Calculated properties

With RPBE, we obtain for Ni2ScSi2 [No. 139] (remark: not checked against measurements) an aa component of the squared intraband plasma frequency, (ħω_p,aa)² of 17.7 eV² and a ħ²ω_p² (Drude, E ∥ c) of 35.9 eV².
Calculations on L12 Cu3Pt with RPBE (remark: not checked against measurements) yield a squared intraband plasma frequency in energy units, ħ²ω_p² of 40.9 eV².
With r²SCAN+SOC, we obtain for YPd2Si2 [I4/mmm] (remark: not checked against measurements) an aa component of the squared intraband plasma frequency, (ħω_p,aa)² of 21.9 eV² and a ħ²ω_p² (Drude, E ∥ c) of 47.5 eV².
Calculations on B20 RhSi [No. 198] with RPBE (remark: not checked against measurements) yield a squared intraband plasma frequency in energy units, ħ²ω_p² of 1.93 eV².
Calculations on PdBi [P63/mmc] with PBEsol (remark: not checked against measurements) yield an aa component of the squared intraband plasma frequency, (ħω_p,aa)² of 52.6 eV² and a ħ²ω_p² (Drude, E ∥ c) of 42.6 eV².
Calculations on ZrNi2Si2 [I4/mmm] with r2SCAN (remark: not checked against measurements) yield an aa component of the squared intraband plasma frequency, (ħω_p,aa)² of 21.8 eV² and a ħ²ω_p² (Drude, E ∥ c) of 41.9 eV².
With r2SCAN, we obtain for α-AlTi3C2 (remark: not checked against measurements) an aa component of the squared intraband plasma frequency, (ħω_p,aa)² of 15.0 eV² and a ħ²ω_p² (Drude, E ∥ c) of 2.62 eV².
With RPBE, we obtain for NiCaN [No. 131] (remark: not checked against measurements) an aa component of the squared intraband plasma frequency, (ħω_p,aa)² of 21.6 eV² and a ħ²ω_p² (Drude, E ∥ c) of 0.542 eV².
Calculations on D022-TiGa3 [I4/mmm] with r2SCAN (remark: not checked against measurements) yield an aa component of the squared intraband plasma frequency, (ħω_p,aa)² of 24.8 eV² and a ħ²ω_p² (Drude, E ∥ c) of 20.2 eV².
Calculations on B2 AlSc [No. 221] with r2SCAN (remark: not checked against measurements) yield a squared intraband plasma frequency in energy units, ħ²ω_p² of 13.4 eV².
Calculations on rock-salt ZrN [Fm-3m] with PBEsol (remark: not checked against measurements) yield a squared intraband plasma frequency in energy units, ħ²ω_p² of 79.6 eV².
With PBEsol, we obtain for Pt2CdZn [P4/mmm] (remark: not checked against measurements) an aa component of the squared intraband plasma frequency, (ħω_p,aa)² of 43.3 eV² and a ħ²ω_p² (Drude, E ∥ c) of 62.7 eV².